compound; space group; functional; result
TaVNiPt5; P4/mmm; DFT (r2SCAN); mean atomic volume 14.8 A^3/atom
Zr2VMnGe2; P-4m2; DFT (r2SCAN); net spin moment 0.00 μB per atom